DFT results

LDA gives PdNiAgIn₂ (P3m1) (under an applied pressure of 4 GPa) a calculated bandgap energy of 0.00 eV.
r²SCAN predicts that vacancy-ordered double perovskite Rb2SnBr6 (Fm-3m) has a calculated bandgap energy of 1.68 eV.
HSE gives NbCrCo (Imma) (under an applied pressure of 3 GPa) a calculated bandgap energy of 0.00 eV.
HSE gives Cd₂Pd₃Si (R3̄m) a calculated bandgap energy of 0.00 eV.
HSE03 gives KSbTe₂ (R3m) a calculated bandgap energy of 0.90 eV.
DD-RSH-CAM predicts that CdMg₃O₄ (R3̄m) has a calculated bandgap energy of 5.53 eV.
TPSS predicts that HfAl₅ (Cmmm) has a calculated bandgap energy of 0.00 eV.
HISS+SOC gives La6AsP3Se2 (C2) (+2.4% biaxial strain in the (100) plane, other dimensions held) a calculated bandgap energy of 0.00 eV.